Compound  Space group  Theory  Result
tetragonal YRu₂Zn₂B  P4/mmm  r²SCAN  average QTAIM atomic volume of Y 15.6 Å3; average QTAIM atomic volume of Ru 17.9 Å3; average QTAIM atomic volume of Zn 15.8 Å3; average QTAIM atomic volume of B 9.3 Å3
tetragonal HfTi₂Zn  P4/mmm  r²SCAN  average QTAIM atomic volume of Hf 19.6 Å3; average QTAIM atomic volume of Ti 14.4 Å3; average QTAIM atomic volume of Zn 21.5 Å3